Simulation summary

| crystal | symmetry | case | functional | result |
|---|---|---|---|---|
| hafnium diantimonide(010) surface | Cmcm | - | r²SCAN+rVV10 | specific surface energy 0.22 J m-2 |
| MnAuS2 | P6_3/mmc | double counting: fixed, kelvin: 600 | r²SCAN+DMFT at 600 K with a fixed double counting | spectral weight on magnetic ions normalised to the total at the poorer edge of the DMFT energy gap, assigned 0 if there is no gap or a broad band sets it 0.00 % |
| Hg3CdTe2S2 | C2 | - | r²SCAN+rVV10 | elastic shear modulus 14 GPa; Young's modulus E 37 GPa |
| NbGe2 | P6222 | interstitial H | r2SCAN | H binding energy (one added atom) -0.83 eV; volume change on inserting one H atom 3.5 Å³; change in total magnetization of the cell upon insertion of one H atom 0.00 μ_B |
| Ga2Ti43O22 | P3m1 | - | r2SCAN | cell volume per atom 12.3 Å^3/atom |
| Ba3SrAl8 | Pmm2 | - | r2SCAN | total magnetic moment per atom 0.00 μB/atom |
| ZnAl | P4/nmm | (102) surface | the study of adsorption in HSE06 (starting from r²SCAN's structures) | HSE06 ΔE_ads(Cl) -1.17 eV |
| Zr6RuSb2 | P-62m | neutral zirconium-site vacancy | r2SCAN | vacancy-induced change in total magnetic moment 0.00 μ_B |
| HgCdTeSe | I2_12_12_1 | - | r²SCAN+rVV10 | cell volume per atom 31.6 Å^3/atom |
| hafnium(IV) nitride | Cmcm | - | r2SCAN | total magnetic moment per atom 0.00 μB/atom |
| NaZrIr5Si2 | P4/mmm | - | r2SCAN | theoretical density 13.02 g/cm3; energy above the lowest-energy combination of other phases 136 meV per atom; cohesive energy 6.34 eV per atom; DOS at the Fermi level 0.41 per eV per atom |
| GaZr6N4 | Cmcm | neutral N vacancy, N-rich | r2SCAN | formation energy 3.38 eV |